* [010] symmetric tilt grain boundary with (104) boundary plane in C11b MoSi2: DFT (r2SCAN) (remark: not checked against measurements; the cut leaves faces that lie above the crystal's plain ones) work of separation 3.74 J/m²
* the Σ3 (33-1)/(1 1 13)[1-10] asymmetric tilt grain boundary in fcc Al: DFT (r2SCAN) (remark: not checked against measurements; a lower structure may exist; the cut leaves faces that lie above the crystal's plain ones) work of separation 1.86 J/m²
* Σ7 (21-30)[0001] symmetric tilt grain boundary in hcp Ti: DFT (r2SCAN) (remark: not checked against measurements; r2SCAN puts another bulk phase lower; a lower structure may exist; the work of separation may be too high; may not be converged; may depend on the cell's size; the boundary is a wide layer) work of separation 3.62 J/m²
* Σ59 (553)[1-10] symmetric tilt grain boundary in fluorite NiSi2: RPBE (remark: not checked against measurements) work of separation 1.10 J/m²